double perovskite Ba$_{2}$ZnMoO$_{6}$ (temperature: 300) was studied in derived from AMSET without the carriers' screening of phonons (r²SCAN's bands fitted to HSE06's, with spin-orbit coupling), and from the phonons' Boltzmann equation (r²SCAN+U), where its figure of merit zT at 900 K and optimal electron doping, with κ$_{l}$ scaled from its 300 K value equals 0.21.